cuprite cuprous oxide, under uniaxial strain of -3% in the [111] direction
functional: r²SCAN
calculated band gap: 0.80 eV
lab value: unstrained Cu2O (Pn-3m): band gap 2.2 eV (0 K)